DFT results

* Rh5GaS8 in I-4m2, neutral Rh vacancy (4-fold site), 28-atom cell, from the pure elements: DFT-HSE06 (remark: doubtful: it includes the strain energy of another functional's geometry) E_f -0.37 eV
* K2BeGeTe4 in I-4, neutral Te vacancy, 32-atom cell, from the pure elements: MACE-MPA-0 (machine-learned potential) E_f 0.84 eV
* ordered WS0.25Te1.75 in Pm, neutral vacancy on the W sublattice (site 3 of 4), 24-atom supercell, elemental reference states: r2SCAN+rVV10 E_f 2.75 eV
* PdZrMoSe6 in Cm, neutral B interstitial, 27-atom cell, from the pure elements: rVV10 E_f 1.37 eV